Ti7Ni6 [R-3m, no. 166], (10-11)-oriented surface, 8.2 Å thick film by r2SCAN meta-GGA => work function Φ 3.95 eV
SrRuGe3 [P63/mmc, no. 194], (11-20)-oriented surface, 12.3 Å thick film by DFT (PBEsol) => average DOS within approximately ±0.4 eV of the Fermi level 0.504 states/eV per atom
CoPt2Ni2 [I4mm, no. 107], Ag-for-Pt substitution (next to 4 Co, 4 Ni and 4 Pt), 1 of 10 replaced by DFT (PBEsol) => average DOS within approximately ±0.4 eV of the Fermi level 1.341 states/eV per atom, spin polarization P close to the Fermi level -45.85 %, net spin magnetization integrated over the cell 18 μB, largest single-site spin moment (m_max) 1.852 μB
ZrBi [P4/nmm, no. 129] by r2SCAN meta-GGA => ΔH_f -0.43 eV per atom
TaPt [Pmma, no. 51] by HSE06 hybrid DFT (remark: doubtful: it includes the strain energy of another functional's geometry) => ΔH_f -0.77 eV per atom
Zr3As2, (001) film, about 10 Å thick by WC => average DOS within approximately ±0.2 eV of the Fermi level 0.812 states/eV per atom
La2Ti2SiO9 [C2/m], Cd substituting for Ti (site 1 of 2), 1 in 4 by r2SCAN meta-GGA => unit-cell parameter a 17.09 Å, unit-cell parameter b 5.844 Å, c 7.715 Å, doped-site bond distance d_avg, averaged over the 6 nearest neighbours 2.134 Å, atomic volume change ΔΩ/Ω_0 2.626 %
Sr4Ag [I4/m] by r²SCAN-L => average DOS within approximately ±0.2 eV of the Fermi level 1.238 states/eV per atom